According to mBEEF, Sn5SSe3Te [I4mm] (remark: doubtful: the gap is so narrow that the bands may be inverted) has a reciprocal of the direction-averaged inverse hole effective mass of 0.141 m_e.

According to r²SCAN, baddeleyite (ZrO2) (remark: doubtful) has a reciprocal of the direction-averaged inverse hole effective mass of 2.655 m_e.

At the mTASK level, Hg1 Li2 Mg1 N2 [R3m, No. 160] shows a reciprocal of the direction-averaged inverse hole effective mass of 0.462 m_e.

According to BEEF-vdW, Al1 B4 Sb5 [Imm2, No. 44] (remark: doubtful: the gap is so narrow that the bands may be inverted) has a reciprocal of the direction-averaged inverse hole effective mass of 0.217 m_e.

At the GGA-PBEsol level, monoclinic Ag2CO3 (uniaxial strain ε = +1% along [001]) (remark: doubtful: it relaxed to a cell whose proportions differ from the given one's by over 8%) shows a reciprocal of the direction-averaged inverse hole effective mass of 1.064 m_e, an E_strain of 0.094 meV atom⁻¹ and a longitudinal stress in uniaxial tension (+) or compression (−) of 0.340 GPa.

According to r²SCAN, Cs1 Ge1 S5 Ta1 [P-1, No. 2] has a reciprocal of the direction-averaged inverse hole effective mass of 1.119 m_e.

At the rev-vdW-DF2 level, O3 Sn2 Zn1 [P2_1/m, No. 11] shows a reciprocal of the direction-averaged inverse hole effective mass of 0.885 m_e.

According to r²SCAN+D3(BJ), Bi2 Cl8 Mg3 S2 [C2/m, No. 12] (remark: doubtful) has a reciprocal of the direction-averaged inverse hole effective mass of 2.506 m_e.

According to DFT-LDA, SnGe3Se3Te [Pm] (+2.4% biaxial strain in the (001) plane, other dimensions held) has a reciprocal of the direction-averaged inverse hole effective mass of 0.483 m_e.

According to GGA-PBEsol, wolframite InTaO4 has a reciprocal of the direction-averaged inverse hole effective mass of 1.980 m_e, a modulus of rigidity (Hill average) of 71.50 GPa, a Young's modulus E in the Hill approximation of 189.6 GPa, a νH of 0.326 and a vL (polycrystal) of 5.799 km s⁻¹.

At the vdW-DF3-opt1 level, Cs3TaO2S2 [Imm2] (remark: doubtful) shows a reciprocal of the direction-averaged inverse hole effective mass of 2.818 m_e.

According to rev-vdW-DF2, S9 Sb2 Si3 [P6_3/m, No. 176] (biaxial ε∥ = +2%, (0001) plane) has a reciprocal of the direction-averaged inverse hole effective mass of 1.792 m_e, an E_strain of 3.009 meV atom⁻¹ and a mean in-plane stress (negative in compression) of 0.952 GPa.